Computed values

B3LYP-D4/C-PCM with no outer waters gives [Ce(HO$_2$)$_3$(H$_2$O)$_3$] (solvent: water) (roughly tricapped trigonal prismatic, doublet, ligand bound by 3 O and 3 OH, protonated at coordinated O ×3; ligand, in any protonation state: peroxide) a distance from Ce to the nearest O donor atom of the ligand of 2.368 Å, a longest bond length from Ce to the ligand's O of 2.388 Å, a shortest bond length from Ce to the ligand's OH of 2.594 Å, a longest bond length from Ce to the ligand's OH of 2.608 Å, a min. Ce–water bond length of 2.631 Å and a largest Ce–O$_w$ bond distance of 2.660 Å.